Computed values

## AgMo3 (space group Pm-3m)
EAM (force field) results
bulk elastic modulus: 154 GPa